Calculated properties

Compound & Symmetry & System & Theory & Remark & Result \\
\hline
otherwise clean AlN(10-10) surface & - & reaction Mg(C5H5)2(g) + NH2* → NH(MgC5H5)* + C5H6(g) (exchange with a surface group; the two bonds swap partners) at a surface Al atom, next to an H-covered N atom, in-plane cell area 1.23 nm² & r²SCAN+rVV10 & - & zero-point energy correction to the reaction energy from the separated reactants to the separated products -0.04 eV \\
gallium phosphide & - & Zr-on-Ga substitution (Zr_Ga), M_tot = 0 μ_B at q = +1, M_tot = 1 μ_B at q = 0 & HISS & such barriers missed their lab check, and real ones can be far lower & Marcus electron-capture barrier, q = +1 2.03 eV \\
4H-SiC & P63mc & Sc on Si's site next to Sc on Si's site, on the quasi-cubic site of Si and the quasi-cubic site of Si, net spin 0 μB at charge 0 and 1 μB at charge -1, in a metastable form at charge -1 & hybrid DFT (HSE06) & the spin is unsure; may be a broken-symmetry spin state; such values missed their lab check & luminescence band width at 0 K for capture of an electron by the defect with charge 0 0.39 eV \\
zinc oxide & - & Cu-vacancy pair (Cu_Zn–Va_Zn), M_tot = 4 μ_B at q = +1, M_tot = 3 μ_B at q = 0 & DFT (r2SCAN) & the spin is unsure; one charge would lose its carrier to a band; this method missed its lab check & trap level Et − Ev (+/0) -0.13 eV; trap depth Ec − Et (+/0) 1.39 eV \\
zinc blende Si0.5Ge0.5 & - & Au-on-Si substitution (Au_Si), ordered alloy, ground-state structure in each charge state & DD-r²SCAN & the spin is unsure; not checked against measurements & P_min (q = -1, EF at VBM), lowest principal value of the elastic dipole tensor Pij (P > 0 for expansion) -6.2 eV; P2 (principal elastic dipole components ordered P1 ≤ P2 ≤ P3, positive = expansive), q = -1, EF = E_VBM 7.2 eV; elastic dipole tensor, max. principal value (q = -1, EF at VBM, > 0 for expansion) 7.2 eV \\
Al replacing one Ge atom in isolated 1L puckered GeSe & - & - & rev-vdW-DF2 & a lower bound, as the guest's own compounds aren't counted; not checked against measurements & neutral defect formation energy (Ge-rich, Al from fcc Al) -0.27 eV; neutral defect formation energy (Se-rich, Al from fcc Al) -0.57 eV \\
tetragonal (P42/nmc) HfO2 co-doped with Al on 3.12% and Y on 3.12% of the cation sites, with compensating vacancies on 1.56% of the O sites & - & fully relaxed, single Hf30AlYO63 SQS & r²SCAN+rVV10 & the tetragonal cell is distorted, and is tetragonal only on average & average dynamical charge of Al, Born (transverse) 2.96 e; average dynamical charge of Hf, Born (transverse) 5.18 e; average dynamical charge of Y, Born (transverse) 3.97 e; average dynamical charge of O, Born (transverse) -2.58 e \\
an O vacancy with added 2 H near the interface of Al2O3 on Ge(001) & - & 0.4 Å into the amorphous Al2O3 from interface 1, the upper (001) face of Ge against Al2O3 & HISS & one site in one model; a metastable level in HSE06; includes a wider rearrangement of the stack; its rebonding leaves an atom further out short of a bond; the same calculation in HSE06 missed its lab check & Et − Ev (+2/+1), Ge 0.38 eV \\
amorphous mixed oxide of indium, gallium and zinc in the atomic proportions 1:4:1 & - & O atom (bonded to 2 In and 2 Ga; to 1 In and 2 Ga without the defect; 3.11 Å from the defect) at interstitial H (charge -1; as H on metal; nearest metals Ga at 1.8 Å, In at 1.9 Å, Ga at 2.8 Å, Ga at 3.0 Å and Zn at 3.2 Å) & HSE06 on r²SCAN geometries & such values missed their lab check; a learned potential made the glass; usually not the lowest form at this charge & ¹⁷O QCC (C_Q) 3.25 MHz \\
P hopping along the Ir/TiN coincidence interface (Ir(111) ∥ TiN(111), N-terminated) & - & near-coincidence 16:13 cell, rotated through 13.9°, TiN layer under 0.8% and 0.8% in-plane strain & RPBE & the same calculation in r2SCAN missed its lab check; an idealized interface & excess energy of P on a substitutional site over the most favorable P configuration there 0.00 eV; relative stability of the P_Ir–V_Ir pair (energy above the most stable P state there) 0.38 eV; energy of interstitial or interstitialcy P above the most favourable P configuration there 0.07 eV \\
elementary step chd* → cyclo[CH2CHCHCHCHCH]* + H* on Rh(111) with coadsorbed Cl at 6.0 per nm² & - & 1.01 nm² cell, chd: 1,3-cyclohexadiene & optB88-vdW//rev-vdW-DF2 & the same calculation in rev-vdW-DF2 missed its lab check on clean surfaces' barriers; the layer rearranges into a higher form than its reference, and a lower one may exist & forward activation barrier from the adsorbed reactant 0.35 eV \\
beta-gallium oxide & - & S-vacancy pair (S_O–Va_O), at O sites with 3 Ga neighbors (average 1.91 Å) and 4 Ga neighbors (average 2.01 Å), spin moment 1 μB in the +3 charge state and 0 μB in the +2 charge state & HISS & one charge is never the lowest (negative U); the same atoms are lower as another defect; the pair isn't bound at some charges; this method missed its lab check & trap level Et − Ev (3+/2+) 0.90 eV; trap depth Ec − Et (3+/2+) 4.49 eV \\